According to ωB97M-V/SMD//B3LYP-D4, the aqueous cleavage of the Si-O bond of Si(OH)3-OH by HF (3 further explicit waters, etchant at 1 mol/L, associative path) (remark: this method missed its lab check) has a ΔE_elec of the reactant complex vs. separated reactants of -34.0 kJ/mol, an electronic energy of the Si–F bond-forming first transition state with respect to the separated reactants of -1.6 kJ/mol, a ΔE_elec of the first intermediate (adduct) vs. separated reactants of -34.6 kJ/mol, an electronic energy of TS2 (H transfer) relative to the separated reactants of -35.3 kJ/mol, an INT2 (adduct) electronic energy relative to infinitely separated reactants of -47.2 kJ/mol and an electronic energy of TS3 (Si-O bond cleavage) relative to the separated reactants of -39.8 kJ/mol.
At the ωB97M-V/SMD//B3LYP-D4 level, H3O⁺-assisted Si–C bond cleavage by HF in the low-k organosilicate cluster model SiF3-CH3 in aqueous solution (3 further explicit waters, etchant at 1 mol/L, its parts already together, associative path) (remark: this method missed its lab check) shows a ΔE_elec of the reactant complex vs. separated reactants of -16.2 kJ/mol, an electronic energy of the Si–F bond-forming first transition state with respect to the separated reactants of -11.7 kJ/mol, an E_elec rel. to isolated reactants (INT, adduct) of -21.7 kJ/mol, an electronic energy of the second transition state relative to the separated reactants (Si-O forms, Si-C breaks and H transfer) of 90.8 kJ/mol and a ΔE_elec of the product complex vs. separated reactants of -110.0 kJ/mol.
At the ωB97M-V/SMD//B3LYP-D4 level, silicon oxidation by aqueous H2O2 in the cluster approximation (Si-Si bond of SiH(SiH3)F-SiH3) (3 further explicit waters, etchant at 1 mol/L, multistep oxidation) (remark: this method missed its lab check) shows a ΔE_elec of the reactant complex vs. separated reactants of -33.5 kJ/mol, a TS1 electronic energy relative to infinitely separated reactants (Si-O bond forming, H transferring) of -7.0 kJ/mol, an E_elec rel. to isolated reactants (INT, adduct) of -7.1 kJ/mol, an electronic energy of the second transition state relative to the separated reactants (Si-O forms, Si-Si breaks, O-O breaks and H transfer) of 18.5 kJ/mol and a ΔE_elec of the product complex vs. separated reactants of -564.8 kJ/mol.
According to ωB97M-V/SMD//B3LYP-D4, HF attack on SiH3-Br with Si–Br cleavage in water (3 further explicit waters, etchant at 1 mol/L, associative path) (remark: this method missed its lab check) has a ΔE_elec of the reactant complex vs. separated reactants of -16.7 kJ/mol, an electronic energy of TS1 (Si–F bond formation and 2 H transfers) relative to the separated reactants of -15.6 kJ/mol, an E_elec rel. to isolated reactants (INT, adduct) of -52.5 kJ/mol and a ΔE_elec of the product complex vs. separated reactants of -74.3 kJ/mol.
According to ωB97M-V/SMD//B3LYP-D4, the aqueous cleavage of the Si-Cl bond of Si(OSiH3)(OH)2-Cl (a cluster model of SiO2 with leftover Cl) by acid hydrolysis with H3O⁺ (3 further explicit waters, etchant at 1 mol/L, associative path) (remark: this method missed its lab check; probably too high, as the hydronium must stay beside the bond) has a ΔE_elec of the reactant complex vs. separated reactants of -34.3 kJ/mol, an electronic energy of the Si–O bond-forming first transition state with respect to the separated reactants of -13.5 kJ/mol, an E_elec rel. to isolated reactants (INT, adduct) of -25.2 kJ/mol, an electronic energy of TS2 (Si-Cl bond cleavage and H transfer) relative to the separated reactants of -10.0 kJ/mol and a ΔE_elec of the product complex vs. separated reactants of -42.2 kJ/mol.
At the ωB97M-V/SMD//B3LYP-D4 level, the aqueous cleavage of the Ge-O bond of GeCl2(OH)-OGeH3 (a cluster model of GeO2) by HF2⁻ (3 further explicit waters, etchant at 1 mol/L, associative path) (remark: this method missed its lab check) shows a ΔE_elec of the reactant complex vs. separated reactants of -47.8 kJ/mol, an electronic energy of the Ge–F bond-forming first transition state with respect to the separated reactants of -33.9 kJ/mol, a ΔE_elec of the first intermediate (adduct) vs. separated reactants of -71.5 kJ/mol, an electronic energy of the second transition state relative to the separated reactants (Ge-F forms and 3 H transfers) of -40.1 kJ/mol, an INT2 (adduct) electronic energy relative to infinitely separated reactants of -94.6 kJ/mol and an electronic energy of TS3 (Ge-O bond cleavage) relative to the separated reactants of -62.5 kJ/mol.
At the ωB97M-V/SMD//B3LYP-D4 level, Si nitride Si-N scission by H3PO4 (Si(NHSiH3)3-NH2 cluster, aqueous phase) (3 further explicit waters, etchant at 1 mol/L, associative path) (remark: this method missed its lab check) shows a ΔE_elec of the reactant complex vs. separated reactants of -75.4 kJ/mol, an electronic energy of the Si–O bond-forming first transition state with respect to the separated reactants of -58.8 kJ/mol, a ΔE_elec of the first intermediate (adduct) vs. separated reactants of -105.4 kJ/mol, an electronic energy of TS2 (H transfer) relative to the separated reactants of -92.8 kJ/mol, an INT2 (adduct) electronic energy relative to infinitely separated reactants of -115.7 kJ/mol and an electronic energy of TS3 (Si-N bond cleavage) relative to the separated reactants of -82.5 kJ/mol.
At the ωB97M-V/SMD//B3LYP-D4 level, the Ge–H bond-breaking reaction between the OH⁻ anion and the Ge model cluster GeH2(GeH3)-H with water as solvent (3 further explicit waters, etchant at 1 mol/L, direct path with no adduct) (remark: this method missed its lab check) shows a ΔE_elec of the reactant complex vs. separated reactants of -19.3 kJ/mol, an intermediate's electronic energy (after bond scission and attachment of a new group to the center) referenced to the reactants at infinite separation of 59.1 kJ/mol, an electronic energy of TS2 (H transfer) relative to the separated reactants of 71.2 kJ/mol and a ΔE_elec of the product complex vs. separated reactants of -7.8 kJ/mol.
According to ωB97M-V/SMD//B3LYP-D4, the aqueous cleavage of the Hf-O bond of Hf(OH)3-OHf(OH)3 (a cluster model of HfO2) by HCl (3 further explicit waters, etchant at 1 mol/L, its parts already together, a path on which the metal first binds the new group) (remark: this method missed its lab check; includes the metal's uptake of water; the metal may hold too few waters; forms with a further bridge, which can be much lower, were left out) has a ΔE_elec of the reactant complex vs. separated reactants of -190.3 kJ/mol, an electronic energy of the Hf–Cl bond-forming first transition state with respect to the separated reactants of -181.3 kJ/mol, an electronic energy of the uncleaved intermediate with a new non-water group attached to the metal, relative to the sum of the isolated reactant energies of -212.9 kJ/mol, a ΔE(TS2, Hf–O cleavage) relative to separated reactants of -153.9 kJ/mol and a ΔE_elec of the product complex vs. separated reactants of -164.1 kJ/mol.
At the ωB97M-V/SMD//B3LYP-D4 level, aqueous germanium–hydrogen bond oxidation in the Ge(SiH3)(OH)2–H cluster model of SiGe with H2O2 as the oxidant (3 further explicit waters, etchant at 1 mol/L, one-step oxidation) (remark: this method missed its lab check) shows a ΔE_elec of the reactant complex vs. separated reactants of -43.8 kJ/mol and a ΔE_elec of the product complex vs. separated reactants of -430.9 kJ/mol.
According to ωB97M-V/SMD//B3LYP-D4, the aqueous cleavage of the Si-Si bond of Si(OSiH3)(SiH3)2-SiH3 (a cluster model of silicon under its native oxide) by HF (3 further explicit waters, etchant at 1 mol/L, associative path) (remark: this method missed its lab check) has a ΔE_elec of the reactant complex vs. separated reactants of -23.7 kJ/mol, an electronic energy of TS1 (Si–F bond formation and 2 H transfers) relative to the separated reactants of 6.0 kJ/mol, an E_elec rel. to isolated reactants (INT, adduct) of -3.5 kJ/mol, an electronic energy of the second transition state relative to the separated reactants (Si-Si breaks and 2 H transfers) of 45.5 kJ/mol and a ΔE_elec of the product complex vs. separated reactants of -124.5 kJ/mol.
At the ωB97M-V/SMD//B3LYP-D4 level, Ti–N bond cleavage in Ti(OH)3-NHTi(OH)3 (a cluster model of an oxidized titanium nitride surface) by HCl in aqueous solution (3 further explicit waters, etchant at 1 mol/L, its parts already together, a path on which the metal first binds the new group) (remark: this method missed its lab check; includes the metal's uptake of water; the metal may hold too few waters; forms with a further bridge, which can be much lower, were left out) shows a ΔE_elec of the reactant complex vs. separated reactants of -117.7 kJ/mol, an electronic energy of the Ti–Cl bond-forming first transition state with respect to the separated reactants of -111.4 kJ/mol, an electronic energy of the uncleaved intermediate with a new non-water group attached to the metal, relative to the sum of the isolated reactant energies of -118.3 kJ/mol, a ΔE(TS2, Ti–N cleavage) relative to separated reactants of -90.8 kJ/mol and a ΔE_elec of the product complex vs. separated reactants of -171.2 kJ/mol.
According to ωB97M-V/SMD//B3LYP-D4, the aqueous-phase reaction of H2O with GeH(GeH3)F-GeH3 (Ge cluster model) that breaks the Ge-Ge bond (3 further explicit waters, in pure water, associative path) (remark: this method missed its lab check) has a ΔE_elec of the reactant complex vs. separated reactants of -27.7 kJ/mol, a ΔE_elec of the first intermediate (adduct) vs. separated reactants of -29.6 kJ/mol, an electronic energy of the second transition state relative to the separated reactants (Ge-Ge breaks and H transfer) of 106.6 kJ/mol, an electronic energy of the post-cleavage intermediate Int2 (new ligand on the central atom) relative to the separated-reactant asymptote of 93.6 kJ/mol, an electronic energy of the third transition state (hydrogen transfer) with respect to the separated reactants of 94.9 kJ/mol and a ΔE_elec of the product complex vs. separated reactants of -24.6 kJ/mol.
At the ωB97M-V/SMD//B3LYP-D4 level, the aqueous-phase hydrolysis of the Ge-Te linkage by H3O⁺ in the GeH2(OH)-TeGeH3 cluster representing GeTe (3 further explicit waters, etchant at 1 mol/L, direct path with no adduct) (remark: this method missed its lab check; probably too high, as the hydronium must stay beside the bond) shows a ΔE_elec of the reactant complex vs. separated reactants of -45.4 kJ/mol, an electronic energy of the first transition state relative to the separated reactants (3 H transfers) of 48.9 kJ/mol, an electronic energy of the intermediate relative to the separated reactants (with the bond whole) of 36.8 kJ/mol, an electronic energy of the second transition state relative to the separated reactants (Ge-O forms and Ge-Te breaks) of 44.8 kJ/mol and a ΔE_elec of the product complex vs. separated reactants of -3.4 kJ/mol.
According to ωB97M-V/SMD//B3LYP-D4, H3PO4-induced Si–O bond scission in Si(OSiH3)(CH3)2–OSiH3 (low-k OSG cluster model) in water (3 further explicit waters, etchant at 1 mol/L, direct path with no adduct) (remark: this method missed its lab check) has a ΔE_elec of the reactant complex vs. separated reactants of -40.2 kJ/mol, an electronic energy of the transition state relative to the separated reactants (Si-O forms, Si-O breaks and 4 H transfers) of 29.2 kJ/mol and a ΔE_elec of the product complex vs. separated reactants of -42.0 kJ/mol.
At the ωB97M-V/SMD//B3LYP-D4 level, the aqueous cleavage of the Ga-O bond of Ga(OH)2(H2O)-OGa(OH)2(H2O) (a cluster model of Ga2O3) by oxalic acid (3 further explicit waters, etchant at 1 mol/L, a path on which the metal first binds the new group) (remark: this method missed its lab check; includes the metal's uptake of water; the metal may hold too few waters; forms with a further bridge, which can be much lower, were left out) shows a ΔE_elec of the reactant complex vs. separated reactants of -99.3 kJ/mol, an electronic energy of the Ga–O bond-forming first transition state with respect to the separated reactants of -86.5 kJ/mol, an electronic energy of the first intermediate (bond intact, new non-water ligand on the metal) relative to the separated reactants of -122.6 kJ/mol, an E_el(INT2) − E_el(separated reactants) with the bond intact and a new non-H2O ligand on the metal of -175.9 kJ/mol, a third-transition-state electronic energy ΔE measured from the isolated reactants (Ga–O bond scission accompanied by H transfer) of -110.9 kJ/mol and a ΔE_elec of the product complex vs. separated reactants of -139.8 kJ/mol.
According to ωB97M-V/SMD//B3LYP-D4, H3O⁺-assisted B–O bond scission by aqueous HF in the B(OH)2–OSi(OH)3 cluster model of borosilicate glass (3 further explicit waters, etchant at 1 mol/L, its parts already together, associative path) (remark: this method missed its lab check) has a ΔE_elec of the reactant complex vs. separated reactants of -47.2 kJ/mol, a TS1 electronic energy relative to infinitely separated reactants (B-F bond forming, H transferring) of -20.0 kJ/mol, a ΔE_elec of the first intermediate (adduct) vs. separated reactants of -55.6 kJ/mol, an electronic energy of TS2 (H transfer) relative to the separated reactants of -56.1 kJ/mol, an INT2 (adduct) electronic energy relative to infinitely separated reactants of -68.4 kJ/mol and an electronic energy of the third transition state relative to the separated reactants (B-O breaks and 2 H transfers) of -29.3 kJ/mol.
At the ωB97M-V/SMD//B3LYP-D4 level, the aqueous cleavage of the Si-O bond of Si(CH=CH2)(OH)2-OSiH3 (a cluster model of a low-k film or a silane's monolayer) by acid hydrolysis with H3O⁺ (3 further explicit waters, etchant at 1 mol/L, associative path) (remark: this method missed its lab check; probably too high, as the hydronium must stay beside the bond) shows a ΔE_elec of the reactant complex vs. separated reactants of -37.6 kJ/mol, an electronic energy of TS1 (Si–O bond formation and 2 H transfers) relative to the separated reactants of 19.2 kJ/mol, an E_elec rel. to isolated reactants (INT, adduct) of 13.3 kJ/mol and a ΔE_elec of the product complex vs. separated reactants of -19.8 kJ/mol.
At the ωB97M-V/SMD//B3LYP-D4 level, the aqueous cleavage of the In-O bond of In(OH)2(H2O)-OSn(OH)3 (a cluster model of an oxide of In, Ga, Zn or Sn, such as IGZO or ITO) by HF (3 further explicit waters, etchant at 1 mol/L, a path on which the metal first binds the new group) (remark: this method missed its lab check; includes the metal's uptake of water; the metal may hold too few waters; forms with a further bridge, which can be much lower, were left out) shows a ΔE_elec of the reactant complex vs. separated reactants of -162.3 kJ/mol, an electronic energy of the In–F bond-forming first transition state with respect to the separated reactants of -134.0 kJ/mol, an electronic energy of the uncleaved intermediate with a new non-water group attached to the metal, relative to the sum of the isolated reactant energies of -187.5 kJ/mol, a ΔE(TS2, In–O cleavage) relative to separated reactants of -148.6 kJ/mol and a ΔE_elec of the product complex vs. separated reactants of -152.0 kJ/mol.
According to ωB97M-V/SMD//B3LYP-D4, the rupture of the Si–N linkage of the Si(NH2)2-NH moiety in a ring-shaped silicon nitride model cluster, Si(NH2)2NH(SiH2NH)3, by HF in water (3 further explicit waters, etchant at 1 mol/L, associative path) (remark: this method missed its lab check) has a ΔE_elec of the reactant complex vs. separated reactants of -62.2 kJ/mol, an electronic energy of the Si–F bond-forming first transition state with respect to the separated reactants of -47.7 kJ/mol, a ΔE_elec of the first intermediate (adduct) vs. separated reactants of -122.6 kJ/mol, a relative electronic energy of TS2 (2 H transfers, separated reactants as zero) of -53.3 kJ/mol, an INT2 (adduct) electronic energy relative to infinitely separated reactants of -60.2 kJ/mol and an electronic energy of the third transition state (hydrogen transfer) with respect to the separated reactants of -49.9 kJ/mol.
At the ωB97M-V/SMD//B3LYP-D4 level, the aqueous cleavage of the Zr-O bond of Zr(OH)3-OZr(OH)3 (a cluster model of ZrO2) by HBr (3 further explicit waters, etchant at 1 mol/L, its parts already together, a path on which the metal first binds the new group) (remark: this method missed its lab check; includes the metal's uptake of water; the metal may hold too few waters; forms with a further bridge, which can be much lower, were left out) shows a ΔE_elec of the reactant complex vs. separated reactants of -172.1 kJ/mol, an electronic energy of the Zr–Br bond-forming first transition state with respect to the separated reactants of -145.7 kJ/mol, an electronic energy of the uncleaved intermediate with a new non-water group attached to the metal, relative to the sum of the isolated reactant energies of -179.7 kJ/mol, a ΔE(TS2, Zr–O cleavage) relative to separated reactants of -128.2 kJ/mol and a ΔE_elec of the product complex vs. separated reactants of -139.3 kJ/mol.
At the ωB97M-V/SMD//B3LYP-D4 level, the aqueous reaction between HF and Si(OH)2F-CH2SiH3 (a cluster analogue of SiC or SiCO) that breaks the Si–C linkage (3 further explicit waters, etchant at 1 mol/L, direct path with no adduct) (remark: this method missed its lab check) shows a ΔE_elec of the reactant complex vs. separated reactants of -37.3 kJ/mol, an electronic energy of the transition state relative to the separated reactants (Si-F forms, Si-C breaks and 3 H transfers) of 98.1 kJ/mol and a ΔE_elec of the product complex vs. separated reactants of -126.2 kJ/mol.
According to ωB97M-V/SMD//B3LYP-D4, HF-induced cleavage of the Si–H bond in a Si(OSiH3)3-H cluster representing native silicon oxide in water (3 further explicit waters, etchant at 1 mol/L, associative path) (remark: this method missed its lab check) has a ΔE_elec of the reactant complex vs. separated reactants of -28.4 kJ/mol, a TS1 electronic energy relative to infinitely separated reactants (Si-F bond forming, H transferring) of -5.8 kJ/mol, an E_elec rel. to isolated reactants (INT, adduct) of -15.7 kJ/mol, an electronic energy of the second transition state relative to the separated reactants (Si-H breaks and 2 H transfers) of 26.6 kJ/mol and a ΔE_elec of the product complex vs. separated reactants of -106.8 kJ/mol.
According to ωB97M-V/SMD//B3LYP-D4, hydrolytic cleavage of the indium–nitrogen bond of the InN model compound In(OH)2(H2O)-NHIn(OH)2(H2O) by H2O in an aqueous medium (3 further explicit waters, in pure water, hydrolysis) (remark: this method missed its lab check; includes the metal's uptake of water; the metal may hold too few waters; forms with a further bridge, which can be much lower, were left out) has a ΔE_elec of the reactant complex vs. separated reactants of -92.2 kJ/mol, an electronic energy change from isolated reactants to the transition state for indium–nitrogen bond cleavage of -31.1 kJ/mol and a ΔE_elec of the product complex vs. separated reactants of -90.1 kJ/mol.